Simulation summary

r2SCAN meta-GGA run on lithium bismuth cadmium fluoride LiBiCdF₆ (P-31c) finished: average electron effective mass = 0.76 m_0
r2SCAN meta-GGA run on strontium bismuth gallium oxide Sr₂BiGaO₆ (I4/m) finished: average electron effective mass = 0.35 m_0
r2SCAN meta-GGA run on chalcopyrite ZnSiAs2 (I-42d) finished: average electron effective mass = 0.35 m_0
r2SCAN+U run on sodium uranium vanadium oxide Na₂UV₂O₆ (C2/m) finished: average electron effective mass = 2.50 m_0
r2SCAN meta-GGA run on wolframite InTaO4 (P2/c) finished: average electron effective mass = 1.10 m_0
r2SCAN+rVV10 run on KCdZnBr5 (C2/c) finished: average electron effective mass = 0.39 m_0
r2SCAN meta-GGA run on PrYCu2O4 (P-3m1) finished: average electron effective mass = 0.76 m_0
r2SCAN+U run on potassium iron oxide K₉Fe₂O₇ (P2₁3) finished: average electron effective mass = 0.46 m_0
r2SCAN+rVV10 run on Ca₅GeBr₁₂ (C2/m) finished: average electron effective mass = 2.30 m_0
r2SCAN+U run on SrGeVO5 (C2/c) finished: average electron effective mass = 1.80 m_0
r2SCAN+U run on K₂Co(SeO₄)₂·2H₂O (P-1) finished: average electron effective mass = 0.62 m_0
r2SCAN meta-GGA run on intermetallic Rb₂In₃ (I4/mmm) finished: average electron effective mass = 0.12 m_0